| Crystal | Symmetry | Theory | Result |
|---|---|---|---|
| Li4BiCuO6 | C2 | r²SCAN | main component V_zz of the EFG tensor at Bi 7.22 ×10²¹ V/m²; quadrupole asymmetry parameter for bismuth 0.69; modulus of the bismuth nuclear quadrupole coupling e²Qq/h 73.6 MHz; highest Bi NQR frequency 11.8 MHz; main component V_zz of the EFG tensor at Cu -0.104 ×10²¹ V/m²; quadrupole asymmetry parameter for copper 0.00 |
| Sc6InGa2 | Immm | r²SCAN | shear modulus of elasticity 48.2 GPa; Young's modulus E 118 GPa; Poisson's ratio 0.23; mass density 4.35 g/cm^3; bulk modulus B 71.9 GPa; universal anisotropy index A^U 0.20 |
| orthorhombic SrPd5P3 | Cmcm | r²SCAN | density of states at the Fermi energy 0.35 per eV per atom |
| cubic Cu2HfGa | Fm-3m | r²SCAN | absorption cross section per unit volume of a small sphere in water from 400 to 700 nm 13 μm²/μm³; absorption cross section per unit volume of a small sphere in water from 700 to 1350 nm 8.2 μm²/μm³ |
| monoclinic Ca2Sc3Sn4 | P21/c | r²SCAN | formation energy from the elements -0.77 eV atom⁻¹ |
| monoclinic Na2PtH8 | C2/m | r²SCAN | electron DOS mass m_de 2.3 mₑ; effective density of states for electrons at T = 300 K 9e+19 cm⁻³; splitting between the lowest and second-lowest conduction bands 0.95 eV; hole effective mass 1.3 mₑ; effective hole mass for density of states calculations 4.8 mₑ; effective valence band density of states (300 K) 2.6e+20 cm⁻³ |
| Sr2MgSbO6 | R-3 | r²SCAN | interband part of Im ε(ω) at a photon energy of 3 eV 0.03; interband part of Im ε(ω) at a photon energy of 5 eV 0.12 |
| monoclinic KSbCl6 | C2/c | r2SCAN + spin-orbit coupling | hole-band spin splitting 0.00 meV; valence-band spin-splitting coefficient α 0.00 eV Å; magnitude of the conduction-band spin splitting 0.00 meV; linear spin-splitting coefficient of the conduction band 0.00 eV Å |